Simulation summary

We ran r2SCAN on the recoil ejection of Hf from the surface of initially bare monoclinic HfO2(-111), then modified (O replaced by 2 F: 3.1 per nm²) (kick along the outward normal to the Hf atom, which has 4 Hf-O and 3 Hf-F bonds to the surface and lies 1.78 Å below the highest atom, 1.31 nm² cell at 0 K) (remark: not checked against measurements) and found that its single-point removal energy of neutral Hf with no geometry optimization is 26.10 eV.
When a C atom (in C7H9MgO3; bonded to H and 2 C; C-C 1.37 to 1.50 Å) of the adsorbed product of the step O-Mg(EtCp)* + O3 → O-Mg(EtCpO3)* (earlier: Mg(EtCp)2 binds at O-H and loses EtCp as EtCpH) on SiO2(101) (α-cristobalite, single SiOH: 4.9 nm⁻²) (coverage 0.61 per nm²) is calculated with PBEsol ΔSCF on r2SCAN+rVV10 geometries (remark: not checked against measurements; the product may have lower forms), the core-level C 1s binding-energy shift (relative to C bonded to H, 2 C and Mg in gaseous Mg(EtCp)2, C-C 1.42 Å, C-Mg 2.32 Å) is -0.64 eV.